Compound; Space group; Case; Theory; Remark; Fermi contact term for ⁶⁹Ga [MHz]; b(⁶⁹Ga) (axial hf term, A∥ = a + 2b) [MHz]
wurtzite gallium mononitride; -; niobium-on-gallium substitution, charge +1, spin 1/2, about C1 symmetry, nucleus: Ga with 4 N at 1.93 to 1.96 Å, 3.28 Å from the atom with the most spin, the higher in isotropic coupling's size of 2 such; r²SCAN on HSE06 geometries; "the isotropic part lacks core polarization; in a test radical the isotropic part was over 25% off the all-electron value"; 121; 4.58
beta-Ga2O3; C2/m; Li on Ga's site next to N on O's site, charge +2, spin 1/2, on the Ga site with 4 O at a mean 1.84 Å and the O site with 3 Ga at a mean 1.87 Å, about C1 symmetry, nucleus: Ga with 4 O at 1.83 to 1.88 Å, 5.49 Å from the atom with the most spin; HSE; the isotropic part lacks core polarization; 5.77; 0.50